crystal, symmetry, system, theory, result
InP (indium phosphide), #216, "ordered alloy with Be substituting for 1 of 8 In atoms, neutral In7BeP8 supercell, space group F-43m", RPBE, average lattice parameter a referred to the host unit cell 5.889 Å
Mo (molybdenum), #229, "ordered alloy with Ge substituting for 1 of 16 Mo atoms, Mo15Ge (Pm-3m), neutral cell", DFT-r2SCAN, average lattice parameter a referred to the host unit cell 3.145 Å
W, Im-3m, "ordered alloy with Hf on 1 of 16 W sites, neutral W15Hf cell of symmetry Pm-3m", DFT-r2SCAN, average lattice parameter a referred to the host unit cell 3.181 Å
GaN (gallium nitride), #186, "ordered alloy with Sc substituting for 1 of 8 Ga atoms, wurtzite, charge-neutral Ga7ScN8 supercell, space group P3m1", DFT-PBEsol, average lattice parameter a referred to the host unit cell 3.225 Å; c_avg (host-cell basis) 5.212 Å
TiN, Fm-3m, "ordered alloy with Co on 1 of 8 Ti sites, neutral Ti7CoN8 cell of symmetry Fm-3m", RPBE, average lattice parameter a referred to the host unit cell 4.268 Å